[HSE06 on r2SCAN geometries] N4Si3, recoil event initiated on the nitrogen sublattice, β-phase Si3N4, 24.8 eV primary knock-on atom from a site off the C_3 axes, 3-fold coordinated by Si, 182-atom simulation cell at 0 K, launched in the [0.21 -0.78 0.57 1] direction, 27° from head-on with a bonded neighbour, aimed to miss the Si atom 1.5 Å ahead by 0.8 Å, one run (remark: not checked against measurements): maximum potential energy along the trajectory relative to the perfect crystal = 19.40 eV
[r2SCAN] cubic GeSi (space group F-43m, #216), recoil event initiated on the silicon sublattice, E_recoil = 11.9 eV, single run, T = 0 K, N = 144 atoms, CN = 4 (Ge), PKA direction [0.27 -0.77 1], 48° off the PKA→Ge bond vector, impact parameter b = 1.0 Å to Si 3.8 Å ahead (remark: not checked against measurements): maximum potential energy along the trajectory relative to the perfect crystal = 10.10 eV
[r2SCAN molecular dynamics] hexagonal AlN (space group P6_3mc, #186), recoil event initiated on the nitrogen sublattice, wurtzite-type, 192-atom supercell at 0 K, one trajectory, recoil atom 4-fold coordinated by Al, launched with 29.7 eV along [-0.79 -0.21 1 -0.34], 40° from head-on with a bonding partner, Al atom 1.5 Å along the launch line and 1.2 Å off it: excess potential energy over the defect-free crystal at t = 26.51 fs = 16.04 eV, excess potential energy over the defect-free crystal at t = 38.72 fs = 21.43 eV, excess potential energy over the defect-free crystal at t = 58.17 fs = 23.76 eV, excess potential energy over the defect-free crystal at t = 86.35 fs = 19.08 eV, excess potential energy over the defect-free crystal at t = 131.71 fs = 19.93 eV, excess potential energy over the defect-free crystal at t = 196.92 fs = 17.18 eV
[r2SCAN] cubic Si (space group Fd-3m, #227), recoil event initiated on the silicon sublattice, PKA coordinated by 4 Si, 144-atom supercell, 0 K, recoil direction [-1 0.03 0.54], 40° from the direction to a bonded neighbor, impact parameter 1.1 Å with the Si atom 3.7 Å ahead, single trajectory, PKA energy 24.8 eV (remark: not checked against measurements): maximum potential energy along the trajectory relative to the perfect crystal = 20.45 eV
[r2SCAN molecular dynamics] hexagonal CSi (space group P6_3mc, #186), recoil event initiated on the silicon sublattice, single 24.8 eV recoil event, 4H structure, one of the nonequivalent lattice sites, 4-fold coordinated by C, 192-atom simulation cell, T = 0 K, initial velocity ~3° from directly away from a bonded atom, at 69° to a nearest-neighbor direction and 69° to the c-axis, aimed 1.6 Å wide of the C atom 3.2 Å ahead: excess potential energy over the defect-free crystal at t = 38.94 fs = 19.49 eV, excess potential energy over the defect-free crystal at t = 55.05 fs = 21.41 eV, excess potential energy over the defect-free crystal at t = 84.29 fs = 18.95 eV, excess potential energy over the defect-free crystal at t = 123.28 fs = 19.12 eV, excess potential energy over the defect-free crystal at t = 185.01 fs = 17.75 eV, excess potential energy over the defect-free crystal at t = 275.99 fs = 16.60 eV
[r2SCAN molecular dynamics] O2Si, recoil event initiated on the silicon sublattice, α-quartz structure, bonded to 4 O, 180-atom cell at 0 K, kicked about 3° off the line of one of its bonds, away from that neighbour, 66° from pointing at a bonded neighbour, 68° from the c axis, on a line that passes 1.4 Å from the Si atom 4.7 Å ahead, one trajectory after a recoil of 39.1 eV: excess potential energy over the defect-free crystal at t = 414.77 fs = 19.02 eV